- diamond-cubic germanium in #227, Be(Ge): r2SCAN meta-GGA distance from the Be atom to its nearest neighbour, Ge (charge -2) 2.23 Å, displacement of the Be atom from the lattice site (charge -2) 0.08 Å